First-principles data

Bi on Ge's site next to P on Ge's site in diamond-cubic Ge in Fd-3m was studied in DFT-HSE06, where its transition level ε(+2/0) measured from the VBM equals 0.28 eV and its transition level ε(+2/0) measured down from the CBM equals 0.47 eV.

Within DFT-HSE06, Sb on Ge's site in Cu2ZnGeSe2S2 in Pmn21 is found to have a transition level ε(+1/0) measured from the VBM of 0.69 eV, a transition level ε(+1/0) measured down from the CBM of 0.76 eV, a transition level ε(0/-1) measured from the VBM of 1.09 eV and a transition level ε(0/-1) measured down from the CBM of 0.37 eV.

Within DFT-HSE06, the S_F defect in VNaO2F2 in P21, #4 (on the 2a site, fractional coordinates 0.36, 0.5, 0.24) is found to have a transition level ε(+3/+1) measured from the VBM of 2.48 eV and a transition level ε(+3/+1) measured down from the CBM of 1.38 eV.

Within DFT-r2SCAN, La on Zr's site next to Sc on Zr's site in monoclinic ZrO2 in P21/c (remark: the host may rearrange around La_Zr–Sc_Zr(0)) is found to have a transition level ε(0/-2) measured from the VBM of 0.67 eV.